DFT results

| Formula | Space group | System | Functional | Result |
|---|---|---|---|---|
| Au3Ag4 | Immm | - | EAM (force field) | lowest optical phonon at the zone centre (negative if imaginary) 34.82 cm⁻¹ |
| Be3Hg3SeTe5 | P3m1 | +1% [0001] uniaxial strain | r²SCAN | volume 28 Å³ per atom |